Calculated properties

Formula; Space group; Functional; Remark; Result
Y3O4F; Cmc21; r²SCAN; -; "energy gain upon hole self-trapping 0.66 eV; depth of the in-gap state of the self-trapped hole 1.91 eV"
Ca3Al4O9; Cmm2; r²SCAN; -; "energy gain upon hole self-trapping 1.30 eV; depth of the in-gap state of the self-trapped hole 2.96 eV"
Al5V5O20·H2O; P1; r²SCAN; -; "energy gain upon hole self-trapping 1.12 eV; depth of the in-gap state of the self-trapped hole 2.19 eV; depth of the self-trapped hole level on O 2.19 eV"
Hf3TiSi4O16; P-4m2; r²SCAN; -; "energy gain upon hole self-trapping 0.39 eV; depth of the in-gap state of the self-trapped hole 1.41 eV"
(SF6)(F2); P-1; r²SCAN+rVV10; -; "energy gain upon hole self-trapping 0.67 eV; depth of the in-gap state of the self-trapped hole 1.50 eV; energy barrier for small-polaron hopping of holes 0.11 eV"
Li24V8O31(O2); Cm; r²SCAN; -; "energy gain upon hole self-trapping 1.16 eV; depth of the in-gap state of the self-trapped hole 2.37 eV"
BeV2Si21O48; C2; r²SCAN+rVV10; -; "energy gain upon hole self-trapping 1.02 eV; depth of the in-gap state of the self-trapped hole 2.14 eV"
Ba3HfO5; P4/mmm; r²SCAN; -; "energy gain upon hole self-trapping 0.61 eV; depth of the in-gap state of the self-trapped hole 1.56 eV"
BN; R3m; r²SCAN; no self-trapped carrier was found; energy gain upon hole self-trapping 0.00 eV
Mg3ZnSe4; I-42m; r²SCAN+rVV10; no self-trapped carrier was found; energy gain upon hole self-trapping 0.00 eV
Mg2SiO4; Fd-3m; r²SCAN; -; "energy gain upon hole self-trapping 0.86 eV; depth of the in-gap state of the self-trapped hole 2.25 eV"
tetragonal LiBO2; -; r²SCAN; -; "energy gain upon hole self-trapping 0.89 eV; depth of the in-gap state of the self-trapped hole 2.55 eV"
GeAs2O5; P21; r²SCAN+rVV10; -; "energy gain upon hole self-trapping 0.31 eV; depth of the in-gap state of the self-trapped hole 1.25 eV"
TeSeO4; Ima2; r²SCAN+rVV10; -; "energy gain upon hole self-trapping 0.48 eV; depth of the in-gap state of the self-trapped hole 1.36 eV"
AgB3O5; Pna2_1; r²SCAN; -; "energy gain upon hole self-trapping 0.54 eV; depth of the in-gap state of the self-trapped hole 1.33 eV"
SmYO2Br2; Pmma; r²SCAN+rVV10; -; "energy gain upon hole self-trapping 0.22 eV; depth of the in-gap state of the self-trapped hole 1.34 eV"
LiZn2Ta2F15; R-3c; r²SCAN; -; "energy gain upon hole self-trapping 0.96 eV; depth of the in-gap state of the self-trapped hole 3.53 eV"
Ba10(AsO4)6(O2); P-3; r²SCAN; -; "energy gain upon hole self-trapping 1.37 eV; depth of the in-gap state of the self-trapped hole 2.66 eV; depth of the self-trapped hole level on O 2.66 eV"
La2O3; R-3c; r²SCAN; -; "energy gain upon hole self-trapping 0.30 eV; depth of the in-gap state of the self-trapped hole 1.11 eV"
B6O3N4; P-62m; r²SCAN+rVV10; no self-trapped carrier was found; energy gain upon hole self-trapping 0.00 eV
Rb2MgZnF6; P4/mmm; r²SCAN; -; "energy gain upon hole self-trapping 0.77 eV; depth of the in-gap state of the self-trapped hole 2.36 eV; energy barrier for small-polaron hopping of holes 0.33 eV"
KOH; P2_1/c; r²SCAN; -; "energy gain upon hole self-trapping 1.12 eV; depth of the in-gap state of the self-trapped hole 3.24 eV"
MgZnO2; I4_1/amd; r²SCAN; -; "energy gain upon hole self-trapping 0.06 eV; depth of the in-gap state of the self-trapped hole 0.84 eV"
Y3AlO6; Cmc2_1; r²SCAN; -; "energy gain upon hole self-trapping 0.62 eV; depth of the in-gap state of the self-trapped hole 1.93 eV"